Relaxed structures from a DFT study of SiH3 adsorbed on Ir(211) precovered with 14.6 F per nm²

They can include metastable forms and reference structures, such as a clean host or a free molecule. Learned potentials proposed many of the starting structures, and made any amorphous part.

A slab (F16H3Ir72Si), relaxed in rev-vdW-DF2 with the first 36 atoms held:
92
Lattice="10.5678 0 0 -2.1136 10.3543 0 0 0 25" pbc="T T F"
Ir 9.511 0.863 6
Ir 7.397 2.589 6
Ir 5.284 4.314 6
Ir 3.17 6.04 6
Ir 1.057 7.766 6
Ir -1.057 9.492 6
Ir 3.523 0 6.788
Ir 1.409 1.726 6.788
Ir -0.705 3.451 6.788
Ir 7.75 5.177 6.788
Ir 5.636 6.903 6.788
Ir 3.523 8.629 6.788
Ir 5.988 0.863 7.575
Ir 3.875 2.589 7.575
Ir 1.761 4.314 7.575
Ir -0.352 6.04 7.575
Ir 8.102 7.766 7.575
Ir 5.988 9.492 7.575
Ir 0 0 8.363
Ir 8.454 1.726 8.363
Ir 6.341 3.451 8.363
Ir 4.227 5.177 8.363
Ir 2.114 6.903 8.363
Ir 0 8.629 8.363
Ir 2.466 0.863 9.151
Ir 0.352 2.589 9.151
Ir 8.806 4.314 9.151
Ir 6.693 6.04 9.151
Ir 4.579 7.766 9.151
Ir 2.466 9.492 9.151
Ir 7.045 0 9.938
Ir 4.932 1.726 9.938
Ir 2.818 3.451 9.938
Ir 0.705 5.177 9.938
Ir -1.409 6.903 9.938
Ir 7.045 8.629 9.938
Ir 9.498 0.848 10.722
Ir 7.381 2.566 10.728
Ir 5.266 4.299 10.719
Ir 3.156 6.021 10.721
Ir 1.047 7.747 10.72
Ir -1.074 9.469 10.723
Ir 1.404 1.704 11.484
Ir 9.849 3.451 11.494
Ir 7.736 5.16 11.5
Ir 5.624 6.885 11.499
Ir 3.516 8.624 11.499
Ir 1.402 10.329 11.501
Ir 5.995 0.859 12.349
Ir 3.883 2.564 12.28
Ir 1.748 4.334 12.347
Ir -0.367 6.047 12.292
Ir 8.095 7.764 12.331
Ir 5.986 9.484 12.322
Ir 0.025 0.028 13.03
Ir 8.49 1.76 13.037
Ir 6.374 3.492 13.037
Ir 4.252 5.212 13.034
Ir 2.14 6.944 13.029
Ir 0.034 8.661 13.035
Ir 2.479 0.877 13.792
Ir 0.355 2.542 13.849
Ir 8.828 4.34 13.792
Ir 6.707 6.058 13.796
Ir 4.591 7.777 13.794
Ir 2.486 9.509 13.802
Ir 4.823 1.653 14.602
Ir 2.752 3.35 14.575
Ir 9.083 6.81 14.597
Ir 6.962 8.539 14.6
Ir 4.88 10.232 14.617
Ir 0.66 4.969 14.741
F 8.251 1.458 15.13
F 6.106 3.187 15.09
F 3.964 4.907 15.107
F 1.884 6.56 15.085
F -0.216 8.357 15.091
F 8.233 10.085 15.139
H -0.111 1.831 15.299
F 8.389 3.936 15.632
F 6.335 5.64 15.631
F 4.232 7.344 15.629
F 2.138 9.061 15.635
F 2.128 0.453 15.652
F 5.889 0.736 16.173
F 3.768 2.483 16.222
F -0.436 5.954 16.223
F 7.987 7.632 16.201
F 5.871 9.347 16.235
Si 0.506 3.139 16.279
H 1.629 2.511 17.017
H -0.68 3.341 17.145

A slab (F16H3Ir72Si), relaxed in rev-vdW-DF2 with the first 36 atoms held:
92
Lattice="10.5678 0 0 -2.1136 10.3543 0 0 0 25" pbc="T T F"
Ir 9.511 0.863 6
Ir 7.397 2.589 6
Ir 5.284 4.314 6
Ir 3.17 6.04 6
Ir 1.057 7.766 6
Ir -1.057 9.492 6
Ir 3.523 0 6.788
Ir 1.409 1.726 6.788
Ir -0.705 3.451 6.788
Ir 7.75 5.177 6.788
Ir 5.636 6.903 6.788
Ir 3.523 8.629 6.788
Ir 5.988 0.863 7.575
Ir 3.875 2.589 7.575
Ir 1.761 4.314 7.575
Ir -0.352 6.04 7.575
Ir 8.102 7.766 7.575
Ir 5.988 9.492 7.575
Ir 0 0 8.363
Ir 8.454 1.726 8.363
Ir 6.341 3.451 8.363
Ir 4.227 5.177 8.363
Ir 2.114 6.903 8.363
Ir 0 8.629 8.363
Ir 2.466 0.863 9.151
Ir 0.352 2.589 9.151
Ir 8.806 4.314 9.151
Ir 6.693 6.04 9.151
Ir 4.579 7.766 9.151
Ir 2.466 9.492 9.151
Ir 7.045 0 9.938
Ir 4.932 1.726 9.938
Ir 2.818 3.451 9.938
Ir 0.705 5.177 9.938
Ir -1.409 6.903 9.938
Ir 7.045 8.629 9.938
Ir 9.501 0.848 10.721
Ir 7.382 2.574 10.73
Ir 5.268 4.296 10.723
Ir 3.155 6.027 10.718
Ir 1.037 7.75 10.726
Ir -1.073 9.472 10.723
Ir 1.387 1.706 11.508
Ir 9.849 3.442 11.511
Ir 7.741 5.172 11.512
Ir 5.62 6.886 11.501
Ir 3.502 8.617 11.5
Ir 1.396 10.344 11.503
Ir 5.982 0.867 12.338
Ir 3.871 2.583 12.333
Ir 1.783 4.291 12.276
Ir -0.334 6.026 12.325
Ir 8.089 7.768 12.294
Ir 5.961 9.5 12.282
Ir 0.026 0.03 13.048
Ir 8.484 1.768 13.039
Ir 6.367 3.497 13.035
Ir 4.252 5.218 13.03
Ir 2.137 6.936 13.027
Ir 0.026 8.663 13.037
Ir 2.471 0.884 13.804
Ir 0.36 2.625 13.809
Ir 8.807 4.345 13.813
Ir 6.701 6.078 13.816
Ir 4.594 7.787 13.795
Ir 2.479 9.509 13.805
Ir 4.835 1.627 14.61
Ir 2.731 3.366 14.591
Ir 6.973 8.553 14.553
Ir 4.867 10.235 14.608
Ir 0.571 5.094 14.68
Ir 9.029 6.818 14.681
F 8.246 1.431 15.096
F 6.093 3.194 15.087
F 3.992 4.918 15.088
F 1.864 6.635 15.095
F -0.253 8.373 15.097
F 8.249 10.036 15.136
F 2.125 0.458 15.644
F 0.015 2.173 15.649
F 4.225 7.36 15.631
F 2.118 9.078 15.642
F 8.409 3.865 15.652
F 6.327 5.679 15.673
F 5.894 0.726 16.195
F 3.763 2.459 16.207
F 1.663 4.178 16.24
H 8.387 6.736 16.205
F 5.946 9.253 16.21
Si -0.616 5.815 16.673
H 0.221 6.841 17.359
H 9.328 4.832 17.582

A slab (F16H3Ir72Si), relaxed in rev-vdW-DF2 with the first 36 atoms held:
92
Lattice="10.5678 0 0 -2.1136 10.3543 0 0 0 25" pbc="T T F"
Ir 9.511 0.863 6
Ir 7.397 2.589 6
Ir 5.284 4.314 6
Ir 3.17 6.04 6
Ir 1.057 7.766 6
Ir -1.057 9.492 6
Ir 3.523 0 6.788
Ir 1.409 1.726 6.788
Ir -0.705 3.451 6.788
Ir 7.75 5.177 6.788
Ir 5.636 6.903 6.788
Ir 3.523 8.629 6.788
Ir 5.988 0.863 7.575
Ir 3.875 2.589 7.575
Ir 1.761 4.314 7.575
Ir -0.352 6.04 7.575
Ir 8.102 7.766 7.575
Ir 5.988 9.492 7.575
Ir 0 0 8.363
Ir 8.454 1.726 8.363
Ir 6.341 3.451 8.363
Ir 4.227 5.177 8.363
Ir 2.114 6.903 8.363
Ir 0 8.629 8.363
Ir 2.466 0.863 9.151
Ir 0.352 2.589 9.151
Ir 8.806 4.314 9.151
Ir 6.693 6.04 9.151
Ir 4.579 7.766 9.151
Ir 2.466 9.492 9.151
Ir 7.045 0 9.938
Ir 4.932 1.726 9.938
Ir 2.818 3.451 9.938
Ir 0.705 5.177 9.938
Ir -1.409 6.903 9.938
Ir 7.045 8.629 9.938
Ir 9.5 0.847 10.724
Ir 7.388 2.577 10.726
Ir 5.269 4.301 10.727
Ir 3.156 6.029 10.72
Ir 1.037 7.752 10.727
Ir -1.077 9.476 10.726
Ir 1.385 1.704 11.51
Ir 9.844 3.436 11.512
Ir 7.737 5.174 11.516
Ir 5.621 6.893 11.509
Ir 3.508 8.618 11.501
Ir 1.383 10.345 11.501
Ir 5.954 0.874 12.277
Ir 3.864 2.594 12.339
Ir 1.779 4.292 12.27
Ir -0.327 6.021 12.321
Ir 8.089 7.757 12.288
Ir 5.968 9.488 12.302
Ir 6.368 3.497 13.037
Ir 4.252 5.227 13.037
Ir 2.142 6.942 13.028
Ir 0.019 8.662 13.036
Ir 0.01 0.017 13.073
Ir 8.475 1.753 13.053
Ir 2.471 0.887 13.805
Ir 0.356 2.62 13.809
Ir 8.811 4.339 13.81
Ir 6.701 6.088 13.824
Ir 4.602 7.817 13.816
Ir 2.481 9.517 13.796
Ir 4.851 10.294 14.549
Ir 4.856 1.614 14.599
Ir 2.715 3.378 14.596
Ir 6.981 8.582 14.572
Ir 0.58 5.089 14.677
Ir 9.048 6.805 14.667
F 8.268 1.39 15.143
F 6.107 3.175 15.091
F 3.986 4.929 15.09
F 1.87 6.637 15.095
F -0.262 8.382 15.095
F 8.242 10.085 15.163
F 2.135 0.465 15.646
F 8.416 3.856 15.648
F 2.112 9.082 15.63
F 0.021 2.191 15.656
F 6.329 5.647 15.662
F 4.228 7.416 15.655
F 5.958 0.623 16.205
F 3.778 2.462 16.186
H 8.421 6.696 16.201
F 1.659 4.186 16.254
F 6.665 8.399 16.459
Si -0.616 5.813 16.676
H 0.218 6.843 17.354
H 9.346 4.808 17.571

A slab (F16Ir72), relaxed in rev-vdW-DF2 with the first 36 atoms held:
88
Lattice="10.5678 0 0 -2.1136 10.3543 0 0 0 25" pbc="T T F"
Ir 9.511 0.863 6
Ir 7.397 2.589 6
Ir 5.284 4.314 6
Ir 3.17 6.04 6
Ir 1.057 7.766 6
Ir -1.057 9.492 6
Ir 3.523 0 6.788
Ir 1.409 1.726 6.788
Ir -0.705 3.451 6.788
Ir 7.75 5.177 6.788
Ir 5.636 6.903 6.788
Ir 3.523 8.629 6.788
Ir 5.988 0.863 7.575
Ir 3.875 2.589 7.575
Ir 1.761 4.314 7.575
Ir -0.352 6.04 7.575
Ir 8.102 7.766 7.575
Ir 5.988 9.492 7.575
Ir 0 0 8.363
Ir 8.454 1.726 8.363
Ir 6.341 3.451 8.363
Ir 4.227 5.177 8.363
Ir 2.114 6.903 8.363
Ir 0 8.629 8.363
Ir 2.466 0.863 9.151
Ir 0.352 2.589 9.151
Ir 8.806 4.314 9.151
Ir 6.693 6.04 9.151
Ir 4.579 7.766 9.151
Ir 2.466 9.492 9.151
Ir 7.045 0 9.938
Ir 4.932 1.726 9.938
Ir 2.818 3.451 9.938
Ir 0.705 5.177 9.938
Ir -1.409 6.903 9.938
Ir 7.045 8.629 9.938
Ir 9.498 0.845 10.731
Ir 7.386 2.573 10.728
Ir 5.272 4.299 10.734
Ir 3.159 6.027 10.73
Ir 1.055 7.745 10.702
Ir -1.08 9.49 10.705
Ir 1.395 1.698 11.509
Ir 9.852 3.432 11.501
Ir 7.739 5.166 11.511
Ir 5.627 6.896 11.508
Ir 3.504 8.611 11.509
Ir 1.375 10.324 11.505
Ir 5.946 0.865 12.287
Ir 3.871 2.578 12.347
Ir 1.786 4.285 12.285
Ir -0.352 6.029 12.296
Ir 8.1 7.747 12.295
Ir 5.964 9.498 12.306
Ir -0.029 8.596 13.024
Ir 0.012 0.001 13.082
Ir 8.485 1.779 13.069
Ir 6.381 3.495 13.051
Ir 4.28 5.232 13.059
Ir 2.13 6.939 13.059
Ir 2.464 0.835 13.809
Ir 0.371 2.606 13.796
Ir 8.851 4.366 13.802
Ir 6.737 6.095 13.813
Ir 4.605 7.815 13.815
Ir 2.442 9.496 13.801
Ir 4.846 1.596 14.62
Ir 2.717 3.343 14.618
Ir 0.669 5.113 14.551
Ir -1.326 6.962 14.569
Ir 7.002 8.596 14.57
Ir 4.834 10.295 14.555
F 8.239 1.422 15.139
F 6.133 3.164 15.096
F 4.002 4.905 15.099
F 1.861 6.651 15.157
F 8.231 10.107 15.186
F 2.123 0.356 15.635
F 0.014 2.199 15.634
F 2.037 9.057 15.624
F 8.558 4.028 15.671
F 6.443 5.671 15.653
F 4.248 7.413 15.653
F 5.929 0.604 16.212
F 3.749 2.435 16.204
F 1.534 4.236 16.198
F -1.072 7.213 16.414
F 6.711 8.329 16.427
